formula; system; functional; remark; A_iso(¹⁷⁷Hf) [MHz]; b(¹⁷⁷Hf) in A∥ = a + 2b [MHz]
monoclinic HfO2; vacancy-vacancy pair (Va_{O}–Va_{O}), charge -3, spin 1/2, on the O site with 4 Hf at a mean 2.20 Å and the O site with 4 Hf at a mean 2.20 Å, about Ci symmetry, nucleus: Hf with 6 O at 2.06 to 2.28 Å, 3.36 Å from the atom with the most spin, mean of 2 alike; DFT-HSE06; "hardly checked against measurements for such a metal; the orbital term is left out, and may be large; the isotropic part lacks core polarization"; 35.4; 2.56